{"formula": "cubic VRhGe", "sg": "F-43m", "xc": "GGA-PBEsol", "lowest optical-branch frequency at the BZ center (negative for an imaginary mode) [1/cm]": 219.5, "extraordinary minus ordinary refractive index": 0.000}
{"formula": "KNaNb2O6", "sg": "R3m", "xc": "BLYP", "CBM effective mass [m0]": 0.78}
{"formula": "rhombohedral Pt5Ag3", "sg": "R-3m", "xc": "HSE06 hybrid DFT", "remark": "doubtful: it includes the strain energy of another functional's geometry", "ΔEf [eV per atom]": -0.06}
{"formula": "orthorhombic NbZr3C2N2", "sg": "Cmmm", "xc": "GGA-PBEsol", "electronic DOS in a window of about ±0.2 eV centered on the Fermi energy [states/eV per atom]": 0.317, "modulus of rigidity (Hill average) [GPa]": 181.5, "VRH Young's modulus [GPa]": 445.6, "νH": 0.228, "longitudinal sound speed in the polycrystalline material [km/s]": 8.367, "transverse elastic wave velocity in the polycrystal [km/s]": 4.968}
{"formula": "hexagonal YAuSn", "sg": "P63mc", "xc": "GGA-PBEsol", "electronic DOS in a window of about ±0.2 eV centered on the Fermi energy [states/eV per atom]": 0.192}
{"formula": "Pd4Al3Ga", "sg": "Im-3m", "xc": "DFT-LDA", "calculated band gap [eV]": 0.00}
{"formula": "orthorhombic BiMoN3", "sg": "Cmcm", "case": "lattice fixed to that of YMoN3", "xc": "HSE06 hybrid DFT", "lowest optical-branch frequency at the BZ center (negative for an imaginary mode) [1/cm]": 54.93}
{"formula": "InZnRhO4", "sg": "Imma", "xc": "r2SCAN meta-GGA", "directional harmonic mean hole mass ⟨1/mh*⟩⁻¹ [m0]": 2.101, "highest phonon frequency at q = 0 for the cell used in the calculation [1/cm]": 621.9}
{"formula": "tetragonal MgCdSn2Sb4", "sg": "I-4", "xc": "r2SCAN meta-GGA", "lattice parameter a [Å]": 6.565, "lattice constant c [Å]": 12.94, "D_calc [g cm⁻³]": 5.127, "mean nearest-neighbour (NN) spacing [Å]": 2.825}
{"formula": "Ta4GeSn3", "sg": "P-43m", "xc": "PET-OMat-S (machine-learned potential)", "lowest optical-branch frequency at the BZ center (negative for an imaginary mode) [1/cm]": -45.36}
{"formula": "θ-MnN", "sg": "I4/mmm", "case": "+1.6% biaxial strain in the (001) plane", "xc": "rev-vdW-DF2+SOC", "magnetization M [μ_B/atom]": 0.00}
{"formula": "monoclinic Na2LiAgBe4Sb4", "sg": "C2/m", "xc": "r2SCAN meta-GGA", "remark": "doubtful: this method may have relaxed the cell to another structure than the given one", "CBM effective mass [m0]": 0.58}